Simulation summary

When tetragonal LiCoAlF6 [No. 102] is calculated with r2SCAN+U (remark: the magnetic order is undecided), the largest site-resolved magnetic moment is 2.65 μB, the volume magnetization μ_0M is 0.38 T and the lowest energy among non-FM spin configurations, referenced to FM is 0.0 meV per magnetic atom.